crystal; case; theory; H-I distance (bond that the reaction forms) [Å]; H-I Mayer bond order (bond that the reaction forms)
the reactant complex of the gas-phase protolysis Ta(NH2)2I3 + NH3 → Ta(NH2)3I2 + HI; singlet; ωB97X-D3(BJ); 3.02; 0.00
gas-phase reactant complex of MoO2I2 + HN(CH3)2 -> MoO2(N(CH3)2)I + HI (protolysis); 2S+1 = 1; ωB97X-D3(BJ); 2.78; 0.03